Compound  Symmetry  Case  Theory  Remark  Result  expt.
Ba4SrPbN2Bi2  Cmmm  -  r²SCAN  -  calculated band gap 0.18 eV  -
monoclinic Ni2Co2Ti3ZrGe4  No. 6  at 4.5 GPa  SevenNet-l3i5 (machine-learned potential)  -  volume 14.0 Å³ per atom  -
monoclinic C6HI2N3O6  No. 5  at 1.5 GPa  HSE06+D3  -  mean electron effective mass 2.88 electron masses  -
tetragonal CuPN2  No. 122  +0.8% biaxial strain in the (100) plane  GGA-PBEsol  -  volume 9.6 Å³ per atom  -
MgBeGe2P4  I-4  -  MS0  doubtful  mean electron effective mass 0.28 electron masses  -
cubic Al4Rh4Ir4CdZn3  No. 215  -  GGA-PBEsol  doubtful  density of states within about 0.4 eV of the Fermi level 0.336 states/eV per atom  -
trigonal NbBaN2O8  No. 164  -  r²SCAN  -  volume 13.2 Å³ per atom  -
triclinic Ba2SiGeTe6  No. 2  P-1 order with 0% unlike pairs  BEEF-vdW  doubtful: it includes the strain energy of another functional's geometry  formation energy -0.73 eV per atom  -
Lu4PdPtAl2  Pmm2  -  PET-OMat-S (machine-learned potential)  -  shear modulus (Hill average) 25.54 GPa; Young's modulus (Hill average) 69.15 GPa; Poisson's ratio (Hill average) 0.354; longitudinal speed of sound in a polycrystal 3.366 km/s; transverse speed of sound in a polycrystal 1.601 km/s; elastic Debye temperature 191.4 K  -
monoclinic SrBaP2O6  No. 8  -  r²SCAN  -  volume 15.6 Å³ per atom  -
trigonal AlBN2  No. 156  -  HSE  -  mean electron effective mass 0.47 electron masses  -
ilmenite-type MgSiO3  -  -4.5% uniaxial strain along [1-100]  HSE  -  calculated band gap 8.29 eV  unstrained MgSiO3 (enstatite, Pbca): band gap = 8.8 eV (300 K, normal-incidence specular reflectance)